{"compound": "Pd3Au3Ag3In4Sn2", "space_group": "R3", "method": "HISS", "computed E_gap [eV]": 0.0}
{"compound": "Na2H4BO4Cl", "space_group": "P4/nmm", "method": "SCAN", "computed E_gap [eV]": 5.4}